Simulation summary

When oxygen on the carbon sublattice at the Si-core 90° Shockley partial dislocation in SiC (F4̄3m) (Burgers vector 1/6⟨112⟩, line along ⟨110⟩, glide plane (111), core structure: glide set, with the double-period reconstruction, one defect per 12.3 Å of line) is calculated with HSE06 on r2SCAN geometries (remark: not checked against measurements), the thermodynamically stable defect charge state at the core, midgap Fermi level is 2 e, the ground-state charge of the defect in bulk material away from the dislocation, EF at the middle of the band gap is 2 e, the core-site defect level (+2/+1) above bulk Ev is 1.58 eV, the core-site defect level (+1/0) above bulk Ev is 1.59 eV, the ε(+2/+1) − E_VBM in the bulk is 1.88 eV and the ε(+1/0) − E_VBM in the bulk is 2.18 eV.

When the F_N-Mn_Ga complex in wurtzite GaN (most stable geometry for each charge state) is calculated with DD-r2SCAN (remark: not checked against measurements), the (+1/-1) defect level above the top of the valence band is 3.27 eV, the ∂(ε(+1/-1) − E_VBM)/∂P is 0 meV/GPa and the pressure coefficient of the (+1/-1) transition level relative to the conduction band, as depth below the CBM is 38 meV/GPa.

We ran r²SCAN on Zr substituting for Rh at the Σ5 (310)[001] symmetric tilt grain boundary in CsCl-type RhAl (one solute atom per 0.84 nm²) (remark: not checked against measurements) and found that its Rice-Wang strengthening energy per solute atom (positive = strengthening, negative = embrittling), solute in its most stable site on either fracture surface is -0.35 eV, its Δ(2γ_int), solute at its most stable site on either fracture surface is -0.07 J/m2 and its solute segregation energy to the free surface of RhAl, substitutional bulk reference, most favourable site on either fracture surface (negative favours segregation) is -3.09 eV.

When an ordered monolayer of the aminosilane C10H17NSi (O-H* + R-SiMe2(NMe2) → O-SiMe2R* + HNMe2, R = phenyl) on Si(111), with one OH on each top Si atom (coverage 2.61 molecules nm⁻², 2 per surface cell) is calculated with optB88-vdW on rev-vdW-DF2 geometries (remark: this kind of calculation missed its lab check; such changes were mostly too negative), the ΔΦ (vacuum level shift, no band bending) is -0.11 eV.

We ran HSE on the point defect B_O in orthorhombic Ta₂Bi₂SrO₉ (Cmc2₁) (substitutional site 8b, coordination number 1 with Ta ligands, mean bond length at the site 1.89 Å) (remark: a charge may not be stable; an unsure finite-size correction; the host's gap is unsure) and found that its (+5/-3) defect level above the top of the valence band is 3.61 eV and its (+5/-3) defect level below the bottom of the conduction band is 0.15 eV.

When the adsorbed-state dissociation Ru(CH₂C(CH)CH₂)* → Ru* + CH₂C(CH)CH₂* on RuAl(110) terminated by both Al and Ru is calculated with r2SCAN+rVV10//rev-vdW-DF2 (remark: the same calculation in rev-vdW-DF2 missed its lab check; the barrier may be far too high, as the path may not begin at the reactant's lowest pose; the slab's lower magnetic state isn't used), the activation energy from the adsorbed reactant is 1.11 eV.

When vacancy-compensated La-doped ZnO in the layered hexagonal phase, kept flat, with 8.33% La and 4.17% vacancies per cation site (zero external stress, random alloy modelled by one Zn₄₂La₄O₄₈ SQS) is calculated with HSE06 on r2SCAN+rVV10 geometries (remark: not checked against measurements), the E_VBM − E_VBM(wurtzite), aligned at the anions is 0.25 eV and the ΔEc relative to wurtzite (anion-aligned) is -0.04 eV.

We ran TASK on a V_O + NH complex near the a-Al₂O₃/a-InGaZnO₄ interface (distance from interface 2 into the amorphous InGaZnO₄: 0.7 Å) (remark: one site in one model; one charge is only metastable; the glass itself may hold the carrier; the passivant doesn't stay bonded at the defect; includes a wider rearrangement of the stack; an unsure charge correction; the same calculation in HSE06 missed its lab check) and found that its (+6/+2) charge transition level above the a-InGaZnO₄ VBM is -0.14 eV.

When silicon substituted for carbon near the interface of Al₂O₃ with the (0001) face of 4H-SiC (3.2 Å into 4H-SiC from interface 2 (C face, (0001̄), 4H-SiC/Al₂O₃), site bonded to 4 Si) is calculated with HISS (remark: one site in one model; the same calculation in HSE06 missed its lab check), the Et − Ev (+1/0), 4H-SiC is 0.49 eV and the Et − Ev (0/-2), 4H-SiC is 2.81 eV.

When P diffusion toward the bulk at the Si-terminated NbSi₂(101̄2) surface (P coverage 1.0 × 10¹⁴ cm⁻², on-surface → subsurface (to 2.15 Å depth), lowest-energy site for each) is calculated with rev-vdW-DF2 (remark: not checked against measurements; the saddle leads to a state with a displaced host atom), the energy barrier for the entire pathway, neglecting zero-point vibrational energy is 3.56 eV, the zero-point energy correction to the barrier is 0 eV and the rate prefactor ν at 300 °C is 3.4e+12 s⁻¹.

We ran HSE06 on r2SCAN geometries on an O atom (bonded to 3 Ga; 2.05 Å from the defect) at an O vacancy (charge 0; the missing O was bonded to 1 In and 3 Ga; nearest metals Ga at 1.4 Å, In at 2.0 Å, Ga at 2.3 Å, Ga at 2.6 Å and Ga at 3.5 Å) in amorphous indium gallium zinc oxide with an atomic ratio of In:Ga:Zn = 1:2:1 (remark: such values missed their lab check; a learned potential made the glass) and found that its ¹⁷O NMR quadrupolar coupling parameter C_Q is 5.95 MHz.

We ran PBE0-D3(BJ)//ωB97X-D3(BJ) on the reactant complex of the gas-phase abstraction HfF4 + GeH3 → HfF3 + GeH3F (doublet) (remark: not checked against measurements; strong spin-orbit coupling is left out) and found that its ΔH(298 K) relative to separated reactants is -14.8 kJ/mol.